PBEsol ΔSCF on r2SCAN+rVV10 geometries run on hydroxylated monoclinic HfO2(-111) surface (2.3 terminal OH/nm², 2.3 bridging OH/nm²), Ti atom (in Cl3Ti; bonded to 3 Cl, and to 2 O of the surface) of the adsorbed product of the step O-H* + TiCl4 → O-TiCl3* + HCl, surface coverage 0.76 nm⁻² (remark: its lab check passed, but had no case like this; its calibration, in a metal, may not carry over; the product may have lower forms; less sure, as electrons probably drifted into a level that the hole pulls down; less sure for a transition metal in a compound) finished: BE(Ti 2p3/2) relative to E_vac of the surface prior to adsorption (single-line experimental calibration) = 462.26 eV
r2SCAN run on amorphous In-Zn-O with In:Zn = 1:1, In atom (bonded to 4 O and 1 H; to 5 O without the defect; 1.90 Å from the defect) at interstitial H (charge -1; as H on metal; nearest metals In at 1.7 Å, In at 1.9 Å, In at 2.7 Å, In at 2.8 Å and In at 3.4 Å) (remark: such values missed their lab check, which had only other elements; a learned potential made the glass; usually not the lowest form at this charge) finished: ¹¹⁵In quadrupolar coupling constant C_Q = 258 MHz, asymmetry parameter η of the electric field gradient tensor = 0.52
r2SCAN+rVV10 run on vacuum-separated ZrO2 (100) slab containing 8 cation planes and constructed from the tetragonal structure (space group P42/nmc), ε∥ = +1.5% (biaxial), both faces clean, (hkl) in the 3.6 × 3.6 × 5.2 Å setting (remark: not checked against measurements; it may have no barrier to the lower form; only metastable) finished: distance between cation planes 1 and 2, counting inward from the surface (average of top and bottom faces) = 1.458 Å, distance between cation planes 2 and 3, counting inward from the surface (average of top and bottom faces) = 1.982 Å, distance between cation planes 3 and 4, counting inward from the surface (average of top and bottom faces) = 1.671 Å, distance between cation planes 4 and 5, counting inward from the surface (average of top and bottom faces) = 1.893 Å
rev-vdW-DF2 run on hydroxylated MgO(111), with 13.1 bridging OH per nm², band of the torsion of CH3 bonded to Si (mixed with the motion of the slab's own bonds; 2 modes per cell) at the reacting site after the step O-H* + SiMe3(NMe2) → O-SiMe3* + HNMe2, 0.9 nm² cell (remark: not checked against measurements; the product may have lower forms; less sure, as it couples to atoms that were held) finished: per-cell infrared absorption intensity for light polarized normal to the surface = 0.0 km/mol
optB88-vdW//rev-vdW-DF2 run on TiH(CH3)Cl2* ⟶ Ti(CH3)Cl2* + H* at the Al-terminated (110) facet of γ-phase TiAl (remark: the same calculation in rev-vdW-DF2 missed its lab check) finished: activation barrier relative to the adsorbed reactant = 0.55 eV
transition-state theory on rev-vdW-DF2//r2SCAN+rVV10 (no better than guessing on published processes) run on clean p(2×2)-reconstructed Si(100) surface with asymmetric dimers compared with amorphous HfO2 bearing 6.7 OH groups per nm², initial uptake of SiH4 with no inhibitor, precursor pressure of 10 Pa (remark: this method missed its lab check on sticking probabilities; first steps on ideal surfaces, not a film's selectivity; one patch of a glass that a learned potential made; the limits are for a further step that takes 1 s or no time; this approach missed its lab check on selectivity) finished: lower limit on log10 of the uptake rate on the bare Si surface normalized to that on HfO2 at 600 °C = 1.9, upper limit of log10 selectivity (ratio of uptake rates) for bare Si over HfO2 at 600 °C = 3.4
rev-vdW-DF2 run on the reaction C2* → 2 C* on Si/Ti-terminated C54-TiSi2(131) (axes a < b < c) (remark: not checked against measurements; the surface itself rearranges) finished: reaction energy relative to isolated adsorbed species, without coadsorbate interactions = 0.70 eV
ωB97M(2)//PBE0-D3(BJ) run on gas-phase reaction Mn(iPr-fmd)2 → Mn(iPr-fmd) + iPr-fmd, iPr-fmd: N,N'-diisopropylformamidinato (remark: not checked against measurements) finished: DH_298 (bond dissociation enthalpy) = 393.9 kJ mol⁻¹
rev-vdW-DF2 run on CpH adsorbed on Rh(111) precovered with 7.9 CO per nm², supercell area of 1.01 nm² (remark: this method missed its lab check on clean surfaces) finished: energy of adsorption (negative = exothermic) = -1.91 eV, ΔE_ads relative to the clean surface (positive = weaker adsorption) = 0.38 eV
r2SCAN run on amorphous In-Ga-O with In:Ga = 1:1, O atom (bonded to 2 In and 1 Ga at 1.85 to 2.09 Å), non-defective cell, melt-quench realization 2 (remark: such values missed their lab check; a learned potential made the glass; the sign means little, as η is near 1) finished: ¹⁷O quadrupole coupling C_Q (eQV_zz/h) = -4.58 MHz, asymmetry parameter η of the electric field gradient tensor = 0.93
r2SCAN+rVV10 run on α-cristobalite SiO2(101) with 4.9 single silanols per nm², reaction O-Zr(C5H5)(NMe2)2* + NH3 → O-Zr(C5H5)(NH2)(NMe2)* + HNMe2 (co-reactant's ligand exchange; following O-H* + ZrCp(NMe2)3 → O-Zr(C5H5)(NMe2)2* + HNMe2; the grafted Zr is bonded to one O of the surface), 1.63 nm² cell (remark: this method missed its lab check on barriers; a barrierless path may exist; a higher saddle may lie on the way; a lower path may exist; other bonds change too) finished: activation barrier from an intermediate = 1.26 eV, ETS relative to separated reactants = -0.16 eV, activation energy of the reverse reaction starting from an intermediate = 0.31 eV, overall activation energy, largest rise from any state to a later one, with desorption included = 1.65 eV
r2SCAN run on amorphous indium gallium zinc oxide with an atomic ratio of In:Ga:Zn = 2:2:1, In atom (bonded to 5 O; to 4 O without the defect; 2.86 Å from the defect) at interstitial H (charge -1; as a hydroxyl; nearest metals Ga at 2.3 Å, Ga at 2.8 Å, In at 2.9 Å, Zn at 2.9 Å and In at 3.3 Å) (remark: not checked against measurements; a learned potential made the glass; metals trap two of the electrons, and in HSE06 such forms are almost never as stable as charge +1; includes a lasting rearrangement of the glass; without the cell's charged background, about 0.2 eV higher per unit of positive charge; with the core hole its sign may differ) finished: In 1s binding energy shift in the initial-state approximation, relative to the In mean in the pristine film = -0.36 eV, defect-induced initial-state shift in the In 1s binding energy of the same atom = -0.25 eV